First-principles data

Q: What does r2SCAN+SOC give for MnSe2 (space group R-3m)?
A: The μ$_{orb}$ of Mn (spins ∥ [−0.08 −0.04 1]) is 0.029 μ_B, the μ$_{orb}$ of Se (spins ∥ [−0.08 −0.04 1]) is 0.019 μ_B, the μ$_{orb}$ of Mn (spins ∥ [0.29 1 0]) is 0.026 μ_B and the μ$_{orb}$ of Se (spins ∥ [0.29 1 0]) is 0.017 μ_B.

Q: What does r²SCAN give for Ti2TaAuC (space group P4/mmm)?
A: The EFG V$_{zz}$ (Au) is 5.17 ×10²¹ V/m², the EFG asymmetry parameter η at the Au site is 0.00, the Au quadrupolar coupling constant C$_Q$ (absolute value) is 68.3 MHz and the maximum gold nuclear quadrupole resonance (NQR) frequency is 34.2 MHz.